A neutral In vacancy (site 2 of 3) in CsIn5S8 in C2/m (28-atom cell, from the pure elements) was studied in MACE-MPA-0 (machine-learned potential), where its formation energy E_f equals 3.37 eV.